formula	space group	functional	theoretical electronic band gap [eV]
LiCaSb	Pnma, No. 62	HSE12	1.31